| Formula | Space group | Functional | Lattice parameter a [Å] | Unit cell dimension b [Å] | Cell parameter along the c axis [Å] |
|---|---|---|---|---|---|
| CoPS | Pmn2₁ | r2SCAN meta-GGA | 3.373 | 4.440 | 5.390 |